Computed values

crystal	space group	system	method	remark	result
AlN(10-10), outermost Al atoms each bonded to one NH<sub>2</sub>, outermost N atoms each bonded to one H	-	reaction N-AlCl2* + H → N-AlCl* + HCl (ligand's removal by a hydrogen atom; following N-H* + AlCl3 → N-AlCl2* + HCl; the grafted Al is bonded to one N and two NH2 of the surface), cell cross-section 0.93 nm² parallel to the surface	r²SCAN+rVV10	-	d(H–Cl) at the TS (bond formed) 1.40 Å; d(Al–Cl) at the TS (bond cleaved) 2.84 Å; lower bound on the magnitude of the imaginary frequency at the transition state 85 1/cm
wurtzite Al0.75Sc0.25N with Si on 6.25% of the cation sites and compensating vacancies on 2.08% of the cation sites	-	(0001) film at -2% biaxial strain, one quasi-random Al32Sc12Si3N48 cell	r²SCAN+rVV10	not checked against measurements	open-circuit longitudinal sound velocity along the c axis 9.63 km/s
C15 LaNi<sub>2</sub>	Fd-3m	cell and coordinates from the r²SCAN meta-GGA	DFT-r2SCAN	-	ρ₀λ figure of merit in the constant-mean-free-path approximation 15.8 ×10⁻¹⁶ Ω m²
InGaZnO<sub>4</sub> in the amorphous phase	-	Zn atom (with a share of the trapped electrons; neighbours O at 1.96, 1.98 and 2.18 Å; nearest metal In at 2.78 Å; 4.15 Å from the defect) at interstitial H (charge -1; as a hydroxyl; nearest metals Zn at 2.4 Å, Ga at 2.5 Å, Ga at 2.7 Å, Zn at 2.9 Å and Zn at 2.9 Å)	r²SCAN ΔSCF	not checked against measurements; a learned potential made the glass; it may ionize in a larger cell; metals trap two of the electrons, and in HSE06 such forms are almost never as stable as charge +1; without the cell's charged background, about 0.2 eV higher per unit of positive charge	Zn 2p XPS binding energy shift vs. the mean over Zn atoms in the defect-free film -0.45 eV
Cu at the coincidence interface of Ru(0001) with bcc Ta(110)	-	most stable site, one solute atom per 0.76 nm², matched at 6:5 surface cells, rotated by 19.5°, Ta strained by 0.2% and -1.8%	DFT-r2SCAN	an idealized interface, with no sites tried inside the Ta	shortest Cu-Ta distance from the solute 2.51 Å; shortest Cu-Ru distance from the solute 2.54 Å; Cu solute charge from Bader analysis -0.12 e; volume of the Voronoi polyhedron around the Cu solute 14.3 Å³
TiO<sub>2</sub> in the rutile structure	-	(110) film strained 25% of the way to the lattice of MoO2, space group Imma	DD-PBE0 on r²SCAN+rVV10 geometries	not checked against measurements	calculated energy gap 3.09 eV
CH<sub>3</sub>C(CH)(CH<sub>3</sub>)NH<sub>2</sub>* → CH<sub>3</sub>C(CH)CH<sub>3</sub>* + NH<sub>2</sub>* on Cu(111)	-	-	r²SCAN+rVV10//rev-vdW-DF2	not checked against measurements	reaction energy with each species adsorbed separately 0.05 eV
perovskite LaLuO3	-	(001) film at 0% biaxial strain, space group Pnma	r²SCAN+rVV10	not checked against measurements; 4f levels left out	oxygen character of the valence-band-edge states 0.87; lutetium character of the valence-band-edge states 0.07; lanthanum character of the valence-band-edge states 0.05; La contribution to the conduction band minimum 0.70; Lu contribution to the conduction band minimum 0.27